First-principles data

Crystal, System, Theory, Remark, "Monolayer thickness (from the uncoated surface's top atom to the molecules', not counting H) [Å]"
bare Ir(111), "ordered monolayer of the carboxylic acid C9H18O2 (R-COOH → RCOO* + ½ H2, R = octyl), 3.93 molecules per nm², 1 per cell", rev-vdW-DF2, this kind of calculation missed its lab check, 10.0